Computed values

Co4 Cu1 W1 [F-43m]
functional: SevenNet-l3i5 (machine-learned potential)
lowest zone-centre optic mode frequency (negative when imaginary): 33.32 cm^-1

C12H16Cl2AuN4O8 [P-1]
functional: r²SCAN+D3(BJ)
lowest zone-centre optic mode frequency (negative when imaginary): 31.91 cm^-1

V5CuC2 [Immm]
functional: PET-MAD-S 1.6 (machine-learned potential)
lowest zone-centre optic mode frequency (negative when imaginary): 122.8 cm^-1

β-indium(II) selenide, ε_biax = -2% in the (0001) plane
functional: SevenNet-l3i5+D3(BJ) (machine-learned potential)
lowest zone-centre optic mode frequency (negative when imaginary): 16.37 cm^-1

carbon bisulfide [P42/mnm], ε_biax = +0.75% in the (001) plane
functional: rVV10
lowest zone-centre optic mode frequency (negative when imaginary): 58.73 cm^-1

Al1 In1 S3 [Pm-3m]
functional: SevenNet-0 (machine-learned potential)
lowest zone-centre optic mode frequency (negative when imaginary): -132.9 cm^-1

Au7 Co3 [C2/m]
functional: MACE-MPA-0 (machine-learned potential)
lowest zone-centre optic mode frequency (negative when imaginary): 45.89 cm^-1

Al2 Cd3 O6 [R3m]
functional: MACE-MPA-0 (machine-learned potential)
lowest zone-centre optic mode frequency (negative when imaginary): 22.03 cm^-1

Co4SSe2Te [C222]
functional: PET-OMat-S (machine-learned potential)
lowest zone-centre optic mode frequency (negative when imaginary): -92.03 cm^-1

Hf4 In1 Pd5 [P4/mmm]
functional: DFT-PBEsol
lowest zone-centre optic mode frequency (negative when imaginary): 33.11 cm^-1

4H-germanium, shear strain of +4.5% between the [0001] and [11-20] directions
functional: optB88-vdW
remark: doubtful: differences from other cells or methods may come from unequal k-meshes, smearings or other settings
lowest zone-centre optic mode frequency (negative when imaginary): 45.46 cm^-1

F6 Nb1 Sr1 [Fm-3m]
functional: DFT-PBEsol
lowest zone-centre optic mode frequency (negative when imaginary): 35.07 cm^-1

Ag1 Mn2 Nb3 [P4/mmm]
functional: DFT-PBEsol
lowest zone-centre optic mode frequency (negative when imaginary): 75.89 cm^-1

Al4 Mg1 Sr1 [F-43m]
functional: DFT-r2SCAN
lowest zone-centre optic mode frequency (negative when imaginary): 134.3 cm^-1

Ag1 Al1 Cd2 Se4 [I-42m]
functional: PET-MAD-S 1.6+D3(BJ) (machine-learned potential)
lowest zone-centre optic mode frequency (negative when imaginary): 32.96 cm^-1

D022-TiNi3
functional: PET-OMat-S (machine-learned potential)
lowest zone-centre optic mode frequency (negative when imaginary): 183.9 cm^-1

Cr1 Li2 O4 Sr1 [I-42m]
functional: DFT-PBEsol
lowest zone-centre optic mode frequency (negative when imaginary): 174.3 cm^-1

Hf4Ru5Zn [P4/mmm]
functional: PET-MAD-S 1.6 (machine-learned potential)
lowest zone-centre optic mode frequency (negative when imaginary): 47.76 cm^-1

Fe7 Sn1 [I4/mmm]
functional: PET-OMat-S (machine-learned potential)
lowest zone-centre optic mode frequency (negative when imaginary): 128.8 cm^-1

Fe1 Ga5 Y3 [P-62m]
functional: DFT-PBEsol
lowest zone-centre optic mode frequency (negative when imaginary): 97.52 cm^-1

S2 Te5 Zn7 [R3m]
functional: MACE-MPA-0 (machine-learned potential)
lowest zone-centre optic mode frequency (negative when imaginary): 23.51 cm^-1

Bi2 Nb1 Si2 Zr1 [P4mm]
functional: PET-OMAD-S (machine-learned potential)
lowest zone-centre optic mode frequency (negative when imaginary): 82.71 cm^-1

Ba3 O9 Pb1 Sn2 [P-3m1]
functional: MACE-MPA-0 (machine-learned potential)
lowest zone-centre optic mode frequency (negative when imaginary): 33.59 cm^-1

C26H10F4S4 [P21/c], at 1.5 GPa
functional: rVV10
lowest zone-centre optic mode frequency (negative when imaginary): 25.32 cm^-1